{"formula": "double perovskite La2LiNbO6", "case": "ε_biax = -0.5% in the (001) plane", "xc": "PBEsol", "low-frequency dielectric constant": 32.9}
{"formula": "AsBaSb", "sg": "Amm2, orthorhombic", "case": "at p = 3 GPa", "xc": "HSEsol", "volume [Å³/atom]": 29.5}
{"formula": "AuNiY", "sg": "Imma, orthorhombic", "xc": "HSE06", "near-Fermi-level density of states (DOS, window half-width ≈ 0.2 eV) [states/eV per atom]": 0.463}
{"formula": "AgInNi4", "sg": "Cmmm, orthorhombic", "xc": "PBEsol", "theoretical density [g/cc]": 9.870, "avg. NN distance rNN [Å]": 2.490, "lattice constant a [Å]": 3.889, "unit-cell edge length b [Å]": 10.21, "unit cell dimension c [Å]": 3.878, "average Ni-site bond length (12 nearest neighbors) [Å]": 2.608}